crystal  space group  case  functional  remark  result
moly disilicide  I4/mmm  suspended 1.06 nm diameter [100]-oriented nanowire, 21 atoms per repeat, as Mo7Si14, 300 K, current along the wire, by projection on atomic spheres  r2SCAN meta-GGA  magnetic here, unlike the bulk, perhaps spuriously; functionals differ widely on its moments; its moments gain little, and may vanish with more k-points  proportion of the total ballistic conductance G_bal on atoms with reduced coordination 83.0 %
molybdenum film growth reaction MoBr4(g) + 2 CH3CH2OH(g) → Mo(s) + 2 CH3CHO(g) + 4 HBr(g)  -  -  RPBE//rev-vdW-DF2  this method missed its lab check, putting depositions too far uphill  ZPE-uncorrected reaction energy (electronic energies only) 2.59 eV; thermodynamic driving force as ΔG of reaction at 200 °C, each gas at 1 bar 0.12 eV; thermodynamic driving force as ΔG of reaction at 300 °C, each gas at 1 bar -0.27 eV; thermodynamic driving force as ΔG of reaction at 400 °C, each gas at 1 bar -0.67 eV
ZB indium monophosphide  -  Ga_{In} center, with the pure elements as reservoirs  rev-vdW-DF2 with HSE06 band edges  not checked against measurements  midgap formation energy -0.38 eV; q minimizing the formation energy E_f(q) at EF = Eg/2 above the VBM 0.00 e
clean AlN(10-10)  -  surface N atom (bonded to H and 3 Al; level with the adsorbate-free surface's top heavy atom) beside reacted H2 (split into H (on N) and H (on Al)), coverage 1.08 per nm²  r2SCAN on r2SCAN+rVV10 geometries  other products may be lower  ground-state q_Bader(N) -2.05 e; N Bader charge (core-hole state, incl. hole charge) -1.61 e
gallium monophosphide  F-43m  As substituting for P at the (111) coherent twin boundary, a rotation twin, charge 0  HSE06 on r2SCAN geometries (VASP)  not checked against measurements  segregation energy at the site closest to the fault plane (negative = bound) -0.008 eV
the reaction CH2C(CH)CH* → CH2CCH* + CH* on Ru/Si-terminated CsCl-type RuSi(110)  -  -  harmonic transition-state theory on rev-vdW-DF2  this method missed its lab check on barriers  log10(k1/s⁻¹), forward step, T = 200 °C 2.4; log10(k1/s⁻¹), forward step, T = 300 °C 4.3; log10(k1/s⁻¹), forward step, T = 400 °C 5.6; common logarithm of the rate constant of the back reaction in s⁻¹ per site, at 300 °C and unit coverages 5.4
the aqueous cleavage of the Ga-O bond of Ga(OH)F(H2O)-OGa(OH)2(H2O) (a cluster model of Ga2O3) by water  -  3 further explicit waters, in pure water, hydrolysis  ωB97M-V/SMD//B3LYP-D4  this method missed its lab check; includes the metal's uptake of water; the metal may hold too few waters; forms with a further bridge, which can be much lower, were left out  ΔE_elec of the reactant complex vs. separated reactants -72.9 kJ mol⁻¹; relative electronic energy of the Ga–O cleavage transition state (separated reactants as zero) -49.8 kJ mol⁻¹; electronic energy change from the isolated reactants to the product complex -61.1 kJ mol⁻¹
the gas-phase dissociative electron attachment e⁻ + SiCl2(OSiMe3) → SiCl(OSiMe3) + Cl⁻  -  -  r2SCAN-D4//ωB97X-D3(BJ)  not checked against measurements  reaction threshold energy from thermochemistry at 0 K -0.47 eV
otherwise adsorbate-free Si(001)-(2×1) slab containing rebonded SB steps  -  reaction SiH2Cl* → SiHCl* + H* (decomposition of an adsorbed fragment; the group's H moves to a surface Si atom that is two bonds from its site, and its Si atom bonds to a surface Si atom that is bonded to its site) at two neighbouring rebonded atoms at a step's foot (Si-SiH2Cl and Si-Cl), 4.73 nm² cell  RPBE//r2SCAN+rVV10  not checked against measurements; a bare dimer is flat rather than buckled in some state; its electronic state is in doubt; the steps were kept buckled, though a level form with spins is lower in some methods  energy change of the reaction -0.37 eV; E_rxn to the product, at the best site located -0.54 eV
F at the coincidence interface of Ir(111) with Ti(0001)  -  one solute atom per 1.02 nm², matched at 16:13 surface cells, rotated by 13.9°, Ti strained by 2.7% and 2.7%  r2SCAN meta-GGA  not checked against measurements; an idealized interface, with no sites tried inside the Ti; the interface's composition is only metastable; a lower structure may exist; a lower, rearranged form isn't counted  min E_seg vs. substitutional solute in bulk Ir (E_seg < 0: segregation favored) -5.63 eV
gaseous SiMe2(NHtBu)  -  name: (tert-butylamido)dimethylsilicon  B2GP-PLYP-D3(BJ)//ωB97X-D3(BJ)  not checked against measurements  vertical ionisation energy (VIE) 6.46 eV; IP_ad 5.34 eV; EA_vert 0.17 eV; adiabatic EA 0.77 eV; vertical photodetachment energy of the anion 1.54 eV
(Ca, Ti)-codoped w-AlN with Ca on 12.5% and Ti on 12.5% of cation sites  -  stress-free, one quasi-random Al36Ca6Ti6N48 cell, single domain  DFT (PBEsol)  not checked against measurements  stiffness coefficient C11 291 GPa; stiffness coefficient C12 137 GPa; stiffness coefficient C13 114 GPa; stiffness coefficient C33 243 GPa; stiffness coefficient C44 87 GPa
NH2/NH-terminated amorphous Si3N4 (4.3 NH2/nm², 4.3 NH/nm²)  -  tetraisopropoxohafnium adsorbed on a full inhibitor layer of acetylacetone (enol) (bound by Hacac + NH2* → C5H7O2* + NH3; 3.4 per nm²), 1.16 nm² cell  transition-state theory on HSE06-D3(BJ)//r2SCAN+rVV10  not checked against measurements; crowded by its periodic images; one patch of a glass that a learned potential made; the slab has a lower form; with estimated vibrations  activation energy of non-dissociative desorption at 250 °C (Arrhenius) 1.29 eV; log10[k_des,mol (s⁻¹)] at 150 °C 7.8; log10[k_des,mol (s⁻¹)] at 250 °C 10.8; log10[k_des,mol (s⁻¹)] at 350 °C 12.8
F adlayer on the Si-terminated NiSi2(111) surface  -  1.15 nm² cell  rev-vdW-DF2  not checked against measurements; the surface itself rearranges; may be far too high, as forms that rebuild the surface were set aside  average formation energy per adsorbed species at 10.4 per square nanometre, relative to F2 in the gas phase -3.90 eV; average formation energy per adsorbed species at 13.0 per square nanometre, relative to F2 in the gas phase -3.85 eV; average formation energy per adsorbed species at 16.5 per square nanometre, relative to F2 in the gas phase -3.79 eV; average formation energy per adsorbed species at 17.4 per square nanometre, relative to F2 in the gas phase -3.76 eV; average formation energy per adsorbed species at 18.2 per square nanometre, relative to F2 in the gas phase -3.76 eV
amorphous 3:1:2 indium-gallium-zinc oxide  -  O atom (bonded to 1 In, 1 Ga and 2 Zn at 1.92 to 2.22 Å), defect-free, quenched sample 6  HSE06 on r2SCAN geometries  such values missed their lab check; a learned potential made the glass  ¹⁷O C_Q 3.21 MHz
Rh  Fm-3m  in uniaxial strain normal to (100), lateral lattice held  RPBE  past the first instability in r2SCAN  tensile stress (true) at 12% extension 30.3 GPa; tensile stress (true) at 15% extension 33.5 GPa; tensile stress (true) at 18% extension 35.2 GPa; tensile stress (true) at 21% extension 35.9 GPa; tensile stress (true) at 24% extension 36.1 GPa; tensile stress (true) at 27% extension 35.9 GPa